Q: What does HSE06 give for CaMnPtSi2 (I-4m2)?
A: The transverse speed of sound in a polycrystal is 2.942 km/s and the elastic Debye temperature is 374.7 K.

Task: estimate the PBEsol result for Al5As5GaP (P3m1).
Answer: transverse speed of sound in a polycrystal 3.252 km/s and elastic Debye temperature 382.4 K

Q: What does PBEsol give for Mg2Nb2S7 (C2/m)?
A: The transverse speed of sound in a polycrystal is 2.219 km/s and the elastic Debye temperature is 256.7 K.

Task: estimate the PBEsol result for Al2S2Se (Cc).
Answer: transverse speed of sound in a polycrystal 2.734 km/s and elastic Debye temperature 318.4 K

Task: estimate the PET-OMat-S (machine-learned potential) result for CaMo2O8Sr (I-4).
Answer: transverse speed of sound in a polycrystal 2.665 km/s and elastic Debye temperature 365.2 K

Task: estimate the PBEsol+D3(BJ) result for Hg2MgTe3 (Imm2).
Answer: transverse speed of sound in a polycrystal 1.273 km/s and elastic Debye temperature 133.2 K

Q: What does PBEsol give for AuGaV (P-62m) (remark: not the ground state)?
A: The transverse speed of sound in a polycrystal is 1.956 km/s and the elastic Debye temperature is 263.8 K.

Task: estimate the PBEsol result for AlC2Ti (P-6m2).
Answer: transverse speed of sound in a polycrystal 4.124 km/s and elastic Debye temperature 609.9 K

Q: What does PET-OMAD-S (machine-learned potential) give for Hf5In2Ti (C222)?
A: The transverse speed of sound in a polycrystal is 2.049 km/s and the elastic Debye temperature is 248.4 K.

Task: estimate the HSE06 result for AlGaNiRu (Pmmm).
Answer: transverse speed of sound in a polycrystal 3.678 km/s and elastic Debye temperature 523.8 K

Task: estimate the PBEsol result for CoIrNbRu (Pmmm).
Answer: transverse speed of sound in a polycrystal 3.433 km/s and elastic Debye temperature 477.2 K

Q: What does PBEsol give for Ga2S3SeZn (Cm)?
A: The transverse speed of sound in a polycrystal is 2.609 km/s and the elastic Debye temperature is 312.3 K.

Q: What does PBEsol give for Mg4Se5Sn (Immm)?
A: The transverse speed of sound in a polycrystal is 2.829 km/s and the elastic Debye temperature is 335.1 K.

Task: estimate the r²SCAN result for AlAuCs2H6 (Cm).
Answer: transverse speed of sound in a polycrystal 1.045 km/s and elastic Debye temperature 126.2 K

Task: estimate the PET-OMAD-S (machine-learned potential) result for Cd2Mg2S3Se (Cm).
Answer: transverse speed of sound in a polycrystal 2.007 km/s and elastic Debye temperature 232.2 K

Task: estimate the MACE-MPA-0 (machine-learned potential) result for TaRu3AlZn (I4/mmm).
Answer: transverse speed of sound in a polycrystal 3.074 km/s and elastic Debye temperature 417.5 K

Task: estimate the PET-OMat-S (machine-learned potential) result for MnCd3Te4 (P-43m) (remark: not the ground state).
Answer: transverse speed of sound in a polycrystal 1.485 km/s and elastic Debye temperature 152.1 K

Task: estimate the PBEsol result for Zn2AlNO2 (Cmc21).
Answer: transverse speed of sound in a polycrystal 3.509 km/s and elastic Debye temperature 522.5 K

Task: estimate the PBEsol result for AgPtY2 (Amm2).
Answer: transverse speed of sound in a polycrystal 1.776 km/s and elastic Debye temperature 211.0 K

Q: What does PBEsol give for As2CdO7Zn (Cc)?
A: The transverse speed of sound in a polycrystal is 2.378 km/s and the elastic Debye temperature is 340.8 K.

Task: estimate the PBEsol result for TaMoNiPt (Pmmm).
Answer: transverse speed of sound in a polycrystal 2.749 km/s and elastic Debye temperature 376.2 K

Task: estimate the r²SCAN result for AgRhVW (Pmmm).
Answer: transverse speed of sound in a polycrystal 2.818 km/s and elastic Debye temperature 383.4 K

Task: estimate the PBEsol result for CoNi2Zn3Zr3 (P-62m).
Answer: transverse speed of sound in a polycrystal 2.334 km/s and elastic Debye temperature 317.3 K

Q: What does PBEsol give for Cd2O4Zr (Imma)?
A: The transverse speed of sound in a polycrystal is 2.414 km/s and the elastic Debye temperature is 335.4 K.

Q: What does MACE-MPA-0 (machine-learned potential) give for Cu3O6ScY2 (C2/m)?
A: The transverse speed of sound in a polycrystal is 2.872 km/s and the elastic Debye temperature is 390.4 K.

Task: estimate the PBEsol result for In2N5Sc2Y (Cm).
Answer: transverse speed of sound in a polycrystal 4.201 km/s and elastic Debye temperature 600.2 K

Task: estimate the PBEsol result for Br3Cl3GeNaSc (P1).
Answer: transverse speed of sound in a polycrystal 1.561 km/s and elastic Debye temperature 172.6 K

Task: estimate the PET-OMat-S (machine-learned potential) result for Al2AsB2NP2 (C2).
Answer: transverse speed of sound in a polycrystal 4.811 km/s and elastic Debye temperature 661.0 K

Q: What does PBEsol give for CdLi2SSeSiTe2 (Cm)?
A: The transverse speed of sound in a polycrystal is 1.779 km/s and the elastic Debye temperature is 201.8 K.

Q: What does HSE06 give for Ba2CaMgN8 (C2)?
A: The transverse speed of sound in a polycrystal is 1.629 km/s and the elastic Debye temperature is 215.1 K.

Q: What does PET-OMat-S (machine-learned potential) give for Fe6GeLa3Si2 (C2/m)?
A: The transverse speed of sound in a polycrystal is 2.410 km/s and the elastic Debye temperature is 302.6 K.

Task: estimate the PBEsol result for AgBiBr2Cl4Fr2 (I4/mmm).
Answer: transverse speed of sound in a polycrystal 1.336 km/s and elastic Debye temperature 140.4 K